Simulation summary

Bi2FeAlO6 in No. 146; SCAN (remark: doubtful: it includes the strain energy of another functional's geometry); E_f -1.83 eV/atom